| Formula | Symmetry | Case | Method | Remark | Result |
|---|---|---|---|---|---|
| fcc Co | - | Be on a lattice site (BeCo), substituted fraction x = 1/27 | GGA-PBEsol | - | lattice constant a 3.455 angstrom; average distance from the impurity site to the 12 nearest atoms 2.443 angstrom; ΔV_atom/V_atom -0.982 % |
| V2Pd | P4/nmm | - | GGA-PBEsol | - | lattice constant a 2.952 angstrom; lattice parameter c 9.299 angstrom; D_calc 8.534 g/cm^3; mean distance to the closest neighbouring atom 2.551 angstrom; average nearest-neighbor distance around V (CN = 8) 2.553 angstrom |
| β-MoGe2 | I4/mmm | As substituting for Ge, 1 in 18 | r2SCAN meta-GGA | - | lattice constant a 3.319 angstrom; lattice parameter c 8.216 angstrom; average distance from the impurity site to the 10 nearest atoms 2.729 angstrom; ΔV_atom/V_atom 0.271 % |
| CdHg5SeTe5 | P1 | Cl dopant on a Te site (ClTe) (site 1 of 5), substituted fraction x = 1/10 | r2SCAN meta-GGA | - | lattice constant a 4.653 angstrom; lattice parameter b 7.994 angstrom; lattice parameter c 12.15 angstrom; average distance from the impurity site to the 4 nearest atoms 3.142 angstrom; ΔV_atom/V_atom 1.323 % |
| Al7P4As2Sb | R3m | - | r2SCAN meta-GGA | - | lattice constant a 3.980 angstrom; lattice parameter c 68.44 angstrom |
| Pd3Bi2S2 | I213 | Sb dopant on a Bi site (SbBi), substituted fraction x = 1/8 | r2SCAN meta-GGA | - | lattice constant a 8.376 angstrom; average distance from the impurity site to the 3 nearest atoms 2.699 angstrom; ΔV_atom/V_atom -0.543 % |
| AgBO2 | C2/m | - | r2SCAN meta-GGA | - | lattice constant a 10.09 angstrom; lattice parameter b 4.033 angstrom; lattice parameter c 5.127 angstrom |
| IrPTe | - | (100) thin film, with a thickness of about 10 Å, orientation given in the ordered crystal's own axes | GGA-PBEsol | - | lattice constant a 4.904 angstrom; lattice parameter b 6.038 angstrom; mean distance to the closest neighbouring atom 2.365 angstrom; separation of the outermost nuclei along the surface normal 8.171 angstrom |
| Ni2GaSi | P4/mmm | - | r2SCAN meta-GGA | - | lattice constant a 2.783 angstrom; lattice parameter c 5.889 angstrom |
| RuCo2Al3 | P4/mmm | - | GGA-PBEsol | - | lattice constant a 2.883 angstrom; lattice parameter c 8.633 angstrom; D_calc 6.942 g/cm^3; mean distance to the closest neighbouring atom 2.483 angstrom; shortest interatomic distance d_min 2.463 angstrom |
| Ba4TiRu3O12 | R-3m | - | r2SCAN meta-GGA | - | lattice constant a 5.732 angstrom; lattice parameter c 28.39 angstrom |
| CrGe | - | (10-10) thin film, ~12 Å thick | GGA-PBEsol | - | lattice constant a 4.117 angstrom; lattice parameter b 4.964 angstrom; mean distance to the closest neighbouring atom 2.415 angstrom; separation of the outermost nuclei along the surface normal 9.739 angstrom |
| V2Ni9Ga | P4/mmm | Si dopant on a Ga site (Si_Ga), substituted fraction x = 1/4 | GGA-PBEsol | - | lattice constant a 3.508 angstrom; lattice parameter c 10.53 angstrom; average distance from the impurity site to the 12 nearest atoms 2.474 angstrom; ΔV_atom/V_atom -0.383 % |
| Li5AlS4 | P21/m | Mg dopant on an Al site (MgAl), substituted fraction x = 1/4 | r2SCAN meta-GGA | - | lattice constant a 6.163 angstrom; lattice parameter b 7.889 angstrom; lattice parameter c 6.869 angstrom; average distance from the impurity site to the 4 nearest atoms 2.419 angstrom; ΔV_atom/V_atom 0.317 % |
| Zr2MoCu | P4/mmm | - | r2SCAN meta-GGA | - | lattice constant a 3.371 angstrom; lattice parameter c 6.342 angstrom; D_calc 7.879 g/cm^3; mean distance to the closest neighbouring atom 2.855 angstrom; shortest interatomic distance d_min 2.848 angstrom |
| Sr3Pd2Al9 | Immm | Sn substituting for Al (4-fold site), 3.7% Sn | r2SCAN meta-GGA | doubtful: the cells may differ in a second way, such as a distortion that only some of them made, so their differences needn't come from the stated change | lattice constant a 4.442 angstrom; lattice parameter b 10.54 angstrom; average distance from the impurity site to the 4 nearest atoms 2.833 angstrom; ΔV_atom/V_atom 1.872 % |
| Mg2Cd3S5 | R-3m | - | r2SCAN meta-GGA | - | lattice constant a 3.789 angstrom; lattice parameter c 46.48 angstrom |
| RhPt2Zn | I4/mmm | - | r2SCAN meta-GGA | - | lattice constant a 3.879 angstrom; lattice parameter c 7.702 angstrom; D_calc 16.00 g/cm^3; mean distance to the closest neighbouring atom 2.733 angstrom; shortest interatomic distance d_min 2.733 angstrom |
| Ba3Fe3Si2NbO14 | P321 | B dopant on a Si site (BSi), substituted fraction x = 1/4 | r2SCAN meta-GGA | not the ground state | lattice constant a 8.495 angstrom; lattice parameter c 5.236 angstrom; average distance from the impurity site to the 4 nearest atoms 1.501 angstrom; ΔV_atom/V_atom -1.990 % |
| TiMo2 | I4/mmm | Hf substituting for Ti, 1 in 9 | r2SCAN meta-GGA | - | lattice constant a 3.145 angstrom; lattice parameter c 9.625 angstrom; average distance from the impurity site to the 8 nearest atoms 2.813 angstrom; ΔV_atom/V_atom 1.163 % |
| Y6BiP2Te3 | P-1 | Zr substituting for Y (next to 1 Bi, 2 P and 3 Te), 1 in 18 | GGA-PBEsol | - | lattice constant a 4.144 angstrom; lattice parameter b 8.502 angstrom; lattice parameter c 9.427 angstrom; average distance from the impurity site to the 6 nearest atoms 2.944 angstrom; ΔV_atom/V_atom -0.824 % |
| RbTl2InBr4 | P2/m | Pb substituting for Tl (site 1 of 2), 1 in 8 | r2SCAN meta-GGA | - | lattice constant a 8.273 angstrom; lattice parameter b 4.707 angstrom; lattice parameter c 8.238 angstrom; average distance from the impurity site to the 6 nearest atoms 3.128 angstrom; ΔV_atom/V_atom -0.430 % |
| BaSrNiMoO6 | F-43m | Al dopant on a Ni site (AlNi), substituted fraction x = 1/4 | GGA-PBEsol | - | lattice constant a 7.884 angstrom; average distance from the impurity site to the 6 nearest atoms 1.952 angstrom; ΔV_atom/V_atom -0.603 % |
| Hf2Nb2In | I4/mmm | Zn substituting for In, 1 in 5 | r2SCAN meta-GGA | - | lattice constant a 3.416 angstrom; lattice parameter c 17.14 angstrom; average distance from the impurity site to the 14 nearest atoms 3.189 angstrom; ΔV_atom/V_atom -1.350 % |
| YMn2PN | Cmcm | - | GGA-PBEsol | - | lattice constant a 3.571 angstrom; lattice parameter b 10.31 angstrom; lattice parameter c 6.665 angstrom |
| Mg5SSe4 | Immm | - | HSE06 hybrid DFT | - | lattice constant a 3.824 angstrom; lattice parameter b 5.416 angstrom; lattice parameter c 19.14 angstrom |
| Bi3O4Br | P4/mmm | Cd dopant on a Bi site (CdBi) (8-fold site), substituted fraction x = 1/12 | r2SCAN meta-GGA | - | lattice constant a 3.926 angstrom; lattice parameter c 9.313 angstrom; average distance from the impurity site to the 8 nearest atoms 2.433 angstrom; ΔV_atom/V_atom -1.523 % |
| Zr2Ir2CoNiAl2 | P-4m2 | - | GGA-PBEsol | - | lattice constant a 4.375 angstrom; lattice parameter c 6.202 angstrom; D_calc 10.33 g/cm^3; mean distance to the closest neighbouring atom 2.679 angstrom; average nearest-neighbor distance around Co (CN = 8) 2.680 angstrom |
| CaMnC2O6 | R-3 | La substituting for Ca, 1 in 4 | r2SCAN meta-GGA | - | lattice constant a 4.916 angstrom; lattice parameter c 16.40 angstrom; average distance from the impurity site to the 6 nearest atoms 2.465 angstrom; ΔV_atom/V_atom 1.900 % |
| Ca8BiSb5 | I-4 | Al dopant on a Sb site (AlSb) (site 1 of 2), substituted fraction x = 1/10 | r2SCAN meta-GGA | - | lattice constant a 9.562 angstrom; lattice parameter c 9.461 angstrom; average distance from the impurity site to the 8 nearest atoms 3.499 angstrom; ΔV_atom/V_atom 0.831 % |
| Ge3Ga2Si31 | Fmm2 | middle impurity pair | r2SCAN meta-GGA | - | lattice constant a 9.524 angstrom; lattice parameter b 11.69 angstrom; lattice parameter c 27.91 angstrom; minimum Ga–Ga separation 3.224 angstrom |
| ScFeCo2C | P4/mmm | Ni dopant on a Co site (NiCo), substituted fraction x = 1/12 | GGA-PBEsol | - | lattice constant a 3.763 angstrom; lattice parameter c 3.776 angstrom; average distance from the impurity site to the 2 nearest atoms 1.889 angstrom; ΔV_atom/V_atom 0.153 % |